Calculated properties

r2SCAN run on ZrNb2VN4 (P2/m), opposite spins on successive (100) layers finished: calculated density = 7.404 g/cm3, average nearest-neighbor distance = 2.189 Å
SG4 run on BaPtZn3 (Pm-3m) finished: ΔEf = -0.3 eV per atom
r2SCAN run on CdHg3STe3 (Pmm2) finished: reflectivity at 589 nm = 35.67 %, real refractive index (589 nm) = 3.479, extinction coefficient at 589 nm = 1.253, real refractive index (193 nm) = 1.805, extinction coefficient at 193 nm = 1.980
HSEsol run on HfMo6P4 (P-6m2), under 3 GPa finished: density of electronic states g(E) within roughly 0.4 eV on either side of the Fermi level = 0.459 states/eV per atom
HSE06 run on ZnHg2Te3 (Cmc21) finished: calculated lowest direct band-gap energy E_dir = 0.649 eV
LDA run on Cd6S2Se3Te (Cm), +1.6% biaxial strain in the (001) plane finished: strain energy Es = 2.677 meV atom⁻¹, mean biaxial stress (tension positive) = 0.976 GPa
r2SCAN run on Ag3CuS2 (I41/a), under biaxial strain of -0.8% in the (001) plane (remark: doubtful) finished: extinction coefficient at 589 nm = 0.526
WC run on ordered Hf0.5Zr0.5Sb0.5P0.5 (P-6m2), cell parameters taken from HfZrAsP finished: density of electronic states g(E) within roughly 0.2 eV on either side of the Fermi level = 0.215 states/eV per atom